Simulation summary

TiSeTe, 2D slab
functional: hybrid DFT (HSE06)
remark: doubtful: this k-mesh is coarse for a metal
E_vac − E_F: 4.69 eV

TiSnSe2Te2, sheet
functional: rVV10
remark: doubtful
E_vac − E_F: 5.49 eV

NbSSe, 2D slab
functional: DFT (PBE)
remark: doubtful
E_vac − E_F: 5.84 eV

CuTe, 2D slab
functional: DFT (PBEsol)
E_vac − E_F: 4.40 eV